DFT results

At the r2SCAN+rVV10 level, La6Ir3Sn (P21/m) shows a cell volume per atom of 30.0 A^3/atom.
According to r2SCAN meta-GGA, Gd₄Mg₃Rh₂ (P2/m) has a cell volume per atom of 25.2 A^3/atom.